Calculated properties

PBEsol run on BaScAu (P4/nmm), Zr substituting for Sc, 1 in 8 finished: energy of substitution = 0.48 eV
HSE06 run on Ca₄Sb₂S (I4̄2d, #122) finished: calculated largest spacing between adjacent energy levels near the Fermi level = 1.736 eV, calculated occupied-unoccupied gap = 1.736 eV
LDA run on CoNi₃Cu₂Al₆ (Amm2, #38), Si replacing Al (SiAl) (next to 6 Al, 2 Cu and 6 Ni), 1 in 12 (remark: doubtful: it includes the strain energy of another functional's geometry) finished: energy of substitution = 0.47 eV
r2SCAN run on Cd₃Zn₄O₇ (Cm, #8), neutral O vacancy defect (VO) (site 4 of 7), 28-atom cell, from the pure elements finished: formation energy E_f = 3.15 eV
PBEsol run on Nb6VPt (I4/mmm) finished: electronic density of states near the Fermi level (within about 0.2 eV) = 0.875 states/eV per atom, Voigt–Reuss–Hill shear modulus = 59.62 GPa, Young's modulus E in the Hill approximation = 162.8 GPa, stiffness matrix element C11 = 273.0 GPa, stiffness matrix element C12 = 178.0 GPa, stiffness matrix element C13 = 153.2 GPa
r2SCAN run on ordered ScMnSi₀.₂₅Ge₀.₇₅ (Pm, #6) (remark: not the ground state) finished: V/N = 17.4 A^3/atom
SCAN+rVV10 run on CaLa₂Ru (C2/m, #12), neutral H interstitial defect (Hᵢ), 24-atom cell, from the pure elements (remark: doubtful: it includes the strain energy of another functional's geometry) finished: formation energy E_f = -0.79 eV
LDA run on ordered Mg₀.₅Cd₀.₅O (Pmmn, #59), neutral Cd on the Mg site (CdMg), 32-atom cell finished: calculated largest spacing between adjacent energy levels near the Fermi level = 0.341 eV, calculated occupied-unoccupied gap = 0.341 eV